Calculated properties

zinc-blende SiC, boron–oxygen defect pair (B_Si–O_C), 3C, q = +1, C_3v | DFT-r2SCAN | mean separation of the defect's boron atom from 3 neighbouring carbon atoms 1.638 Å | mean separation of the defect's oxygen atom from 3 neighbouring silicon atoms 1.852 Å | net spin magnetic moment 0 Bohr magnetons